{"compound": "alpha-aluminum(III) oxide", "system": "Ta on the Al site, q = -3, S = 1/2, approximately C1 symmetry", "method": "r2SCAN on HSE06 geometries", "remark": "this charge is never the stable one", "total spin-up minus spin-down population of the Al atoms [electrons]": 0.11, "total spin-up minus spin-down population of the O atoms [electrons]": 0.24, "total spin-up minus spin-down population of the Ta atoms [electrons]": 0.65}
{"compound": "wurtzite AlN", "space_group": "P63mc", "system": "Li on Al's site next to S on N's site, charge +2, spin 3/2, about C3v symmetry", "method": "PBEsol on HSE06 geometries", "remark": "the ground state is unsure", "total spin-up minus spin-down population of the Al atoms [electrons]": 0.10, "total spin-up minus spin-down population of the Li atoms [electrons]": 0.08, "total spin-up minus spin-down population of the N atoms [electrons]": 2.60, "total spin-up minus spin-down population of the S atoms [electrons]": 0.22}